{"formula": "Mg2ZnSe2Te", "sg": "I-4m2", "xc": "MS-B86bl", "remark": "doubtful: it includes the strain energy of another functional's geometry", "ΔEf [eV per atom]": -0.91}
{"formula": "Se₅TiZr₄", "sg": "C2/m, No. 12", "xc": "DFT-PBEsol", "ΔEf [eV per atom]": -1.16}